Calculated properties

tetragonal (P42/nmc) ZrO2 with Gd on 6.25% of the cation sites and compensating vacancies on 1.56% of the O sites (clamped to the polar phase's (111) plane at -2% biaxial strain, in its own lowest orientation, one quasi-random Zr30Gd2O63 cell) was studied in r²SCAN+rVV10, where its effective coordination number of Gd equals 7.8, its mean bond length at Gd sites equals 2.337 angstrom, its effective coordination number of Zr equals 6.7, its mean bond length at Zr sites equals 2.150 angstrom, its effective coordination number of O equals 3.4 and its mean bond length at O sites equals 2.159 angstrom.
Within r²SCAN+rVV10, Pca2₁ HfO2 with 12.5% Gd on cation sites, compensated by vacancies on 3.12% of O sites (film orientation (001), -2% biaxial strain, Hf28Gd4O62 simulation cell, one quasi-random structure) is found to have an effective coordination number of Gd of 6.8, a mean bond length at Gd sites of 2.301 angstrom, an effective coordination number of Hf of 6.6, a mean bond length at Hf sites of 2.111 angstrom, an effective coordination number of O of 3.4 and a mean bond length at O sites of 2.124 angstrom.
polar orthorhombic (Pca21) HfO2 with Gd on 12.5% of the cation sites and Ta on 12.5% of the cation sites (zero external stress, random alloy modelled by one Hf24Gd4Ta4O64 SQS) was studied in r²SCAN+rVV10, where its effective coordination number of Gd equals 6.7, its mean bond length at Gd sites equals 2.283 angstrom, its effective coordination number of Hf equals 6.7, its mean bond length at Hf sites equals 2.134 angstrom, its effective coordination number of Ta equals 6.4 and its mean bond length at Ta sites equals 2.038 angstrom.
Within r²SCAN+rVV10, O-deficient, Gd-doped monoclinic ZrO2 (P21/c), 6.25% of cation sites holding Gd and 1.56% of O sites empty for charge neutrality (zero external stress, random alloy modelled by one Zr30Gd2O63 SQS) is found to have an effective coordination number of Gd of 6.8, a mean bond length at Gd sites of 2.298 angstrom, an effective coordination number of Zr of 6.6, a mean bond length at Zr sites of 2.139 angstrom, an effective coordination number of O of 3.4 and a mean bond length at O sites of 2.146 angstrom.